Task: estimate the r2SCAN+rVV10 result for P-62m Pd2Si(10-10) on Pm-3m HoHg(110).
Answer: work of separation 2.71 J/m², shortest distance across 2.64 Å and contact potential 0.94 eV

Q: What does r2SCAN+rVV10 give for Cu₃VS₄(110) (P4̄3m) on a TcP₃(100) (Pnma) substrate?
A: The work of separation is 0.80 J/m² and the interface dipole is 1.12 eV.

Q: What does r2SCAN+rVV10 give for C2/m Ni3Sn4(100) on I41/a AgTcO4(101) (remark: this method failed a lab check: work of separation)?
A: The work of separation is 1.14 J/m².

Q: What does r2SCAN+rVV10 give for BP(111)B (F4̄3m) on a NiBr₂(0001) (R3̄m) substrate?
A: The work of separation is 0.27 J/m², the shortest distance across is 3.54 Å and the interface dipole is -0.26 eV.

Q: What does r2SCAN+rVV10 give for KPrO₂(0001) (R3̄m) on a SrTa₄O₁₁(112̄0) (P6₃22) substrate?
A: The work of separation is 1.11 J/m² and the interface dipole is -3.28 eV.

Q: What does r2SCAN+rVV10 give for P42/ncm AuI(001) on P41212 SiO2(001)?
A: The work of separation is 0.35 J/m², the shortest distance across is 2.56 Å and the interface dipole is -2.20 eV.

Q: What does r2SCAN+rVV10 give for P-43m Cu3VS4(110) on F-43m ZnTe(110)?
A: The work of separation is 0.41 J/m².

Task: estimate the r2SCAN+rVV10 result for YP(100) (Fm3̄m) on a SiC₂N₄(100) (Pn3̄m) substrate (remark: this method failed a lab check: work of separation).
Answer: work of separation 0.46 J/m²

Q: What does r2SCAN+rVV10 give for the Os(0001)/rutile-type TiO₂(110) interface (remark: this method failed a lab check: a work of adhesion's change between two substrates)?
A: The work of separation is 1.01 J/m², the work of adhesion (at most twice the metal's surface energy) is 1.01 J/m² and the contact angle is 136 degrees.

Task: estimate the r2SCAN+rVV10 result for C(110) (Fd3̄m) on an YF₃(010) (Pnma) substrate.
Answer: work of separation 0.30 J/m² and interface dipole -0.07 eV

Task: estimate the r2SCAN+rVV10 result for P-62m Pd2Si(10-10) on I41/a CaZnF4(101) (remark: this method failed a lab check: work of separation).
Answer: work of separation 0.96 J/m²

Task: estimate the r2SCAN+rVV10 result for ScS(100) (Fm3̄m) on a NbAs(001) (I4₁md) substrate (remark: the work of separation and contact potential missed their lab checks).
Answer: work of separation 1.09 J/m², shortest distance across 2.77 Å and contact potential -1.70 eV

Task: estimate the r2SCAN+rVV10 result for CuInTe₂(001) (I4̄2d) on a ZnSnSb₂(100) (I4̄2d) substrate, fit 2.
Answer: work of separation 1.25 J/m² and interface dipole -0.05 eV

Task: estimate the r2SCAN+rVV10 result for AlTi₄N₃(0001) (P6₃/mmc) on a PdSb₂(111) (Pa3̄) substrate.
Answer: work of separation 3.24 J/m² and contact potential 0.30 eV

Task: estimate the r2SCAN+rVV10 result for the Mg(0001)/α-silicon nitride-type Si₃N₄(101̄0) interface (remark: this method failed its lab check).
Answer: work of separation 1.98 J/m², work of adhesion (at most twice the metal's surface energy) 1.33 J/m² and contact angle 0 degrees

Q: What does r2SCAN+rVV10 give for PtTe₂(0001) (P3̄m1) on a NbP(001) (I4₁md) substrate (remark: the work of separation and contact potential missed their lab checks)?
A: The work of separation is 0.88 J/m² and the contact potential is -0.13 eV.

Task: estimate the r2SCAN+rVV10 result for La₂Si₂O₇(001) (P2₁/c) on a CdGeAs₂(110) (I4̄2d) substrate.
Answer: work of separation 0.46 J/m²

Q: What does r2SCAN+rVV10 give for Fd-3m Si(111) on R3m InSe(0001)?
A: The work of separation is 0.77 J/m² and the interface dipole is -0.84 eV.

Task: estimate the r2SCAN+rVV10 result for CuS(0001) (P6₃/mmc) on a Mo₃B₂(110) (P4/mbm) substrate.
Answer: work of separation 3.07 J/m², shortest distance across 2.38 Å and contact potential 0.64 eV

Q: What does r2SCAN+rVV10 give for the Ru(0001)/AlPO₄(101̄2) interface (remark: this method failed a lab check: a work of adhesion's change between two substrates)?
A: The work of separation is 1.00 J/m², the work of adhesion (at most twice the metal's surface energy) is 1.00 J/m² and the contact angle is 134 degrees.

Q: What does r2SCAN+rVV10 give for I41md TaAs(001) on Cmcm Hf3AlN(010) (remark: the work of separation and contact potential missed their lab checks)?
A: The work of separation is 3.28 J/m² and the contact potential is 0.04 eV.

Task: estimate the r2SCAN+rVV10 result for La(100) (Fm3̄m) on a NbAs(001) (I4₁md) substrate (remark: the work of separation and contact potential missed their lab checks).
Answer: work of separation 2.12 J/m² and contact potential -1.56 eV

Task: estimate the r2SCAN+rVV10 result for TbTe(100) (Fm3̄m) on a 4H SiC(0001)A substrate (remark: this method failed a lab check: work of separation).
Answer: work of separation 1.92 J/m²

Task: estimate the r2SCAN+rVV10 result for B(101̄1) (R3̄m) on a SnSe₂(0001) (P3̄m1) substrate.
Answer: work of separation 1.53 J/m² and interface dipole 0.32 eV

Q: What does r2SCAN+rVV10 give for I-42d SiO2(001) on Fm-3m SrS(100)?
A: The work of separation is 0.60 J/m² and the interface dipole is 1.42 eV.

Q: What does r2SCAN+rVV10 give for Cu3Au(111) on TiO2(100) (rutile structure) (remark: this method failed a lab check: a work of adhesion's change between two substrates)?
A: The work of separation is 0.82 J/m², the work of adhesion (at most twice the metal's surface energy) is 0.82 J/m² and the contact angle is 120 degrees.

Task: estimate the r2SCAN+rVV10 result for the Sr(111)/Mo₂C(101) interface.
Answer: work of separation 2.10 J/m², work of adhesion (at most twice the metal's surface energy) 0.86 J/m² and contact angle 0 degrees

Task: estimate the r2SCAN+rVV10 result for the Bi(0001)/LiAlO₂(100) interface (remark: this method failed a lab check: a work of adhesion's change between two substrates).
Answer: work of separation 0.26 J/m² and work of adhesion (at most twice the metal's surface energy) 0.26 J/m²

Q: What does r2SCAN+rVV10 give for P41212 Ti5Si4(001) on I41md NbP(001) (remark: the work of separation and contact potential missed their lab checks)?
A: The work of separation is 2.73 J/m² and the contact potential is -0.18 eV.

Q: What does r2SCAN+rVV10 give for P63/mmc TaS2(0001) on I41md TaAs(001)?
A: The work of separation is 0.90 J/m².

Task: estimate the r2SCAN+rVV10 result for the Mo(110)/rutile-type TiO₂(110) interface (remark: this method failed a lab check: a work of adhesion's change between two substrates).
Answer: work of separation 2.00 J/m², work of adhesion (at most twice the metal's surface energy) 2.00 J/m² and contact angle 114 degrees

Q: What does r2SCAN+rVV10 give for TaAs(001) (I4₁md) on an YAg(100) (Pm3̄m) substrate (remark: the work of separation and contact potential missed their lab checks)?
A: The work of separation is 2.37 J/m² and the shortest distance across is 2.69 Å.